compound	space group	functional	result
Ca2YHfSb4	P2/m	r2SCAN+rVV10	G-modulus 27.4 GPa; E-modulus 70.6 GPa; Poisson's ratio ν 0.29; volumetric mass density 5.94 g/cm^3; bulk modulus (K) 55.8 GPa; universal elastic anisotropy index 2.3
SrMgCu2Zn2	No. 164	r²SCAN	R at λ = 450 nm 53 %; R at λ = 550 nm 70 %; R at λ = 633 nm 79 %; R at λ = 650 nm 79 %
Rb3LaDy2Te6	No. 12	r2SCAN+rVV10	mh* along a 0.44 mₑ; hole eff. mass (b direction) 0.44 mₑ; hole effective mass mh* normal to the (001) plane 2.7 mₑ
Cs3SbO3	No. 198	r2SCAN+rVV10	electric field gradient Vzz at Sb -26.5 ×10²¹ V/m²; electric field gradient asymmetry η at the antimony nucleus 0.00; unsigned quadrupole coupling constant (QCC) of Sb 348 MHz; highest Sb NQR frequency 105 MHz; electric field gradient Vzz at O 7.92 ×10²¹ V/m²; electric field gradient asymmetry η at the oxygen nucleus 0.15